First-principles data

sulfur-doped SnO₂ (space group P42/mnm) with 2.08% of the oxygen substituted (1.1×10²¹ dopant atoms/cm³) (periodic array of neutral dopants, at the undoped r2SCAN lattice, site symmetry m, no spin-orbit coupling) was studied in r2SCAN meta-GGA (remark: not checked against measurements; another form is close in energy, and other methods may prefer it; the valence band edge is ill-defined), where its calculated mean energy of the S p level in the gap (above the valence band edge) equals 0.31 eV, its calculated bottom of the S p level in the gap (above the valence band edge) equals 0.27 eV, its calculated top of the S p level in the gap (above the valence band edge) equals 0.34 eV, its filling of the S p level in the gap equals 100 % and its share on S of the S p level in the gap equals 45 %.